Calculated properties

Cs2CuF6 [Fm-3m] by GGA-PBEsol (remark: doubtful) -> N(E) within ~0.4 eV of E$_F$ 0.342 states/eV per atom, spin polarisation of the electronic states near the Fermi level 81.16 %
Sn$_2$Si$_2$S$_2$TeSe$_5$, 2D form by GGA-PBE -> N(E) within ~0.4 eV of E$_F$ 0.180 states/eV per atom
VWN2 [Imm2], neutral W vacancy, 32-atom cell by r2SCAN meta-GGA -> N(E) within ~0.4 eV of E$_F$ 0.278 states/eV per atom
CoNiSi$_4$ [#166] by AM05 -> N(E) within ~0.4 eV of E$_F$ 0.194 states/eV per atom